Simulation summary

When PbTaSbO6 in P-31c is calculated with r²SCAN + SOC, the valence-band spin splitting is 0.00 meV, the linear spin-splitting coefficient for holes is 0.00 eV Å, the spin-splitting energy ΔE (CB) is 0.00 meV and the CB spin-splitting coefficient α is 0.00 eV Å.
We ran r²SCAN + SOC on K2IBr in Pmmn and found that its valence-band spin splitting is 0.00 meV, its linear spin-splitting coefficient for holes is 0.00 eV Å, its spin-splitting energy ΔE (CB) is 0.00 meV and its CB spin-splitting coefficient α is 0.00 eV Å.
When RbCaPS4 in P2_1/m is calculated with r²SCAN + SOC, the valence-band spin splitting is 0.00 meV, the linear spin-splitting coefficient for holes is 0.00 eV Å, the spin-splitting energy ΔE (CB) is 0.00 meV and the CB spin-splitting coefficient α is 0.00 eV Å.
We ran r²SCAN + SOC on CsPbBrCl2 in P4/mbm and found that its valence-band spin splitting is 0.00 meV, its linear spin-splitting coefficient for holes is 0.00 eV Å, its spin-splitting energy ΔE (CB) is 0.00 meV and its CB spin-splitting coefficient α is 0.00 eV Å.
We ran r²SCAN + SOC on KHCl2 in I4/mcm and found that its valence-band spin splitting is 0.00 meV, its linear spin-splitting coefficient for holes is 0.00 eV Å, its spin-splitting energy ΔE (CB) is 0.00 meV and its CB spin-splitting coefficient α is 0.00 eV Å.
We ran r²SCAN + SOC on C14H18CuIN4S2 in C2/c and found that its valence-band spin splitting is 0.00 meV, its linear spin-splitting coefficient for holes is 0.00 eV Å, its spin-splitting energy ΔE (CB) is 0.00 meV and its CB spin-splitting coefficient α is 0.00 eV Å.
We ran r²SCAN + SOC on AgBi(CO3)2 in C2/c and found that its valence-band spin splitting is 0.00 meV, its linear spin-splitting coefficient for holes is 0.00 eV Å, its spin-splitting energy ΔE (CB) is 0.00 meV and its CB spin-splitting coefficient α is 0.00 eV Å.
We ran r²SCAN + SOC on BiCo2GaS6 in P21/m and found that its valence-band spin splitting is 0.00 meV, its linear spin-splitting coefficient for holes is 0.00 eV Å, its spin-splitting energy ΔE (CB) is 0.00 meV and its CB spin-splitting coefficient α is 0.00 eV Å.
When Ba2BiTaO6 in C2/m is calculated with r²SCAN + SOC, the valence-band spin splitting is 0.00 meV, the linear spin-splitting coefficient for holes is 0.00 eV Å, the spin-splitting energy ΔE (CB) is 0.00 meV and the CB spin-splitting coefficient α is 0.00 eV Å.
When orthorhombic perovskite rubidium niobate is calculated with r²SCAN + SOC, the valence-band spin splitting is 0.00 meV and the spin-splitting energy ΔE (CB) is 0.00 meV.
When BaCaHfZrO6 in F-43m is calculated with r²SCAN + SOC, the valence-band spin splitting is 0.00 meV, the Δ_SO (conduction band) is 0.14 eV and the spin-splitting energy ΔE (CB) is 0.00 meV.
We ran r²SCAN + SOC on C11H12F6 in P-1 and found that its valence-band spin splitting is 0.00 meV, its linear spin-splitting coefficient for holes is 0.00 eV Å, its spin-splitting energy ΔE (CB) is 0.00 meV and its CB spin-splitting coefficient α is 0.00 eV Å.
When PtSbP in P2_13 is calculated with r²SCAN + SOC, the valence-band spin splitting is 120 meV and the spin-splitting energy ΔE (CB) is 6 meV.
We ran r²SCAN + SOC on K3As2Br9 in P-3m1 and found that its valence-band spin splitting is 0.00 meV, its linear spin-splitting coefficient for holes is 0.00 eV Å, its spin-splitting energy ΔE (CB) is 0.00 meV and its CB spin-splitting coefficient α is 0.00 eV Å.
We ran r²SCAN + SOC on Ga2Te3 in C2/m and found that its valence-band spin splitting is 0.00 meV, its linear spin-splitting coefficient for holes is 0.00 eV Å, its spin-splitting energy ΔE (CB) is 0.00 meV and its CB spin-splitting coefficient α is 0.00 eV Å.
When K5NaI6 in C2/m is calculated with r²SCAN + SOC, the valence-band spin splitting is 0.00 meV, the linear spin-splitting coefficient for holes is 0.00 eV Å, the spin-splitting energy ΔE (CB) is 0.00 meV and the CB spin-splitting coefficient α is 0.00 eV Å.
When Rb2Tl2PoO6 in C2/m is calculated with r²SCAN + SOC, the valence-band spin splitting is 0.00 meV, the linear spin-splitting coefficient for holes is 0.00 eV Å, the spin-splitting energy ΔE (CB) is 0.00 meV and the CB spin-splitting coefficient α is 0.00 eV Å.
We ran r²SCAN + SOC on SrAl2Ge2O8 in C2/c and found that its valence-band spin splitting is 0.00 meV, its linear spin-splitting coefficient for holes is 0.00 eV Å, its spin-splitting energy ΔE (CB) is 0.00 meV and its CB spin-splitting coefficient α is 0.00 eV Å.
We ran r²SCAN + SOC on Cs2CaCu2Cl6 in C2/m and found that its valence-band spin splitting is 0.00 meV, its linear spin-splitting coefficient for holes is 0.00 eV Å, its spin-splitting energy ΔE (CB) is 0.00 meV and its CB spin-splitting coefficient α is 0.00 eV Å.
When Na8Si7O18 in R-3m is calculated with r²SCAN + SOC, the valence-band spin splitting is 0.00 meV, the linear spin-splitting coefficient for holes is 0.00 eV Å, the spin-splitting energy ΔE (CB) is 0.00 meV and the CB spin-splitting coefficient α is 0.00 eV Å.
We ran r²SCAN + SOC on BaAg6O4 in Pnna and found that its valence-band spin splitting is 0.00 meV, its linear spin-splitting coefficient for holes is 0.00 eV Å, its spin-splitting energy ΔE (CB) is 0.00 meV and its CB spin-splitting coefficient α is 0.00 eV Å.
When Cu2ZnSiSe4 in I-42m is calculated with r²SCAN + SOC, the valence-band spin splitting is 0.00 meV, the spin-splitting energy ΔE (CB) is 0.00 meV and the CB spin-splitting coefficient α is 0.13 eV Å.
When BaGaAs in P3m1 is calculated with r²SCAN + SOC, the valence-band spin splitting is 43 meV, the spin-splitting energy ΔE (CB) is 0.00 meV and the CB spin-splitting coefficient α is 0.09 eV Å.
We ran r²SCAN + SOC on LiBa3NbO6 in R-3c and found that its valence-band spin splitting is 0.00 meV, its linear spin-splitting coefficient for holes is 0.00 eV Å, its spin-splitting energy ΔE (CB) is 0.00 meV and its CB spin-splitting coefficient α is 0.00 eV Å.
We ran r²SCAN + SOC on CdZnO2 in P2_1 and found that its valence-band spin splitting is 6 meV, its spin-splitting energy ΔE (CB) is 0.00 meV and its CB spin-splitting coefficient α is 0.05 eV Å.
We ran r²SCAN + SOC on TlCaO2Cl in P2_1/m and found that its valence-band spin splitting is 0.00 meV, its linear spin-splitting coefficient for holes is 0.00 eV Å, its spin-splitting energy ΔE (CB) is 0.00 meV and its CB spin-splitting coefficient α is 0.00 eV Å.
We ran r²SCAN + SOC on InGaSeS2 in Cmc2_1 and found that its valence-band spin splitting is 3 meV and its spin-splitting energy ΔE (CB) is 0.00 meV.
We ran r²SCAN + SOC on Sr4ZnRe2O12 in R-3m and found that its valence-band spin splitting is 0.00 meV, its linear spin-splitting coefficient for holes is 0.00 eV Å, its spin-splitting energy ΔE (CB) is 0.00 meV and its CB spin-splitting coefficient α is 0.00 eV Å.
We ran r²SCAN + SOC on RbGeBrF2 in P2_1/m and found that its valence-band spin splitting is 0.00 meV, its linear spin-splitting coefficient for holes is 0.00 eV Å, its spin-splitting energy ΔE (CB) is 0.00 meV and its CB spin-splitting coefficient α is 0.00 eV Å.
When Cs2TlVSe4 in I-42m is calculated with r²SCAN + SOC, the valence-band spin splitting is 9 meV, the linear spin-splitting coefficient for holes is 0.11 eV Å and the spin-splitting energy ΔE (CB) is 0.00 meV.
We ran r²SCAN + SOC on Cs2PCl7 in Fm-3m and found that its valence-band spin splitting is 0.00 meV, its linear spin-splitting coefficient for holes is 0.00 eV Å, its spin-splitting energy ΔE (CB) is 0.00 meV and its CB spin-splitting coefficient α is 0.00 eV Å.
When K2TeBr4 in I4/mmm is calculated with r²SCAN + SOC, the valence-band spin splitting is 0.00 meV, the linear spin-splitting coefficient for holes is 0.00 eV Å, the spin-splitting energy ΔE (CB) is 0.00 meV and the CB spin-splitting coefficient α is 0.00 eV Å.